DFT results

α-cristobalite SiO2(101) with 4.9 single silanols per nm², surface O atom (bonded to Si, and to Hf of the adsorbate; 0.3 Å below the adsorbate-free surface's top heavy atom) beside the adsorbed product of the step O-HfI3* + NH3 → O-HfI2(NH2)* + HI (earlier: HfI4 binds at O-H and loses I as HI), coverage 0.61 per nm² | r2SCAN on r2SCAN+rVV10 geometries (remark: the product may have lower forms) | Bader charge of O (ground state): -1.44 e | Bader charge of O (with the core hole, counting its charge): -0.83 e